diffusion of the Cu vacancy along the (101)[010] symmetric tilt grain boundary in θ-CuAl2 by r2SCAN (remark: not checked against measurements; a lower structure of the clean boundary exists) → defect segregation energy with respect to bulk CuAl2 (negative = bound) -0.08 eV